{"formula": "trigonal Cu2GaInO4(10-10) surface", "sg": "P-3m1, #164", "case": "5.4 Å thick film", "xc": "DFT-PBEsol", "electron affinity [eV]": 4.61}
{"formula": "wurtzite aluminum antimonide(11-20) surface", "case": "6.5 Å thick film", "experiment": "AlSb (zincblende, F-43m): electron affinity = 3.65 eV", "xc": "rSCAN", "electron affinity [eV]": 4.53}
{"formula": "trigonal C2Na2Pd(11-20) surface", "sg": "P-3m1, #164", "case": "6.7 Å thick film", "xc": "DFT (LDA)", "electron affinity [eV]": 3.69}
{"formula": "cubic strontium chloride(1 1 1) surface", "case": "8.0 Å thick film", "xc": "HSE06@PBE", "electron affinity [eV]": 1.65}
{"formula": "alpha-MgH2", "sg": "P42/mnm", "case": "(001) surface, 12.0 Å film", "xc": "DFT-PBE", "electron affinity [eV]": 2.04}
{"formula": "alpha-zinc dichloride(1 1 0) surface", "case": "10.3 Å thick film", "xc": "HSE06@PBE", "electron affinity [eV]": 3.71}
{"formula": "Al4S2SeTe", "case": "nanosheet", "xc": "DFT (LDA)", "remark": "doubtful", "electron affinity [eV]": 4.24}
{"formula": "rhombohedral O6TeY2(10-11) surface", "sg": "R-3, #148", "case": "9.8 Å thick film", "xc": "DFT-PBE", "electron affinity [eV]": 3.12}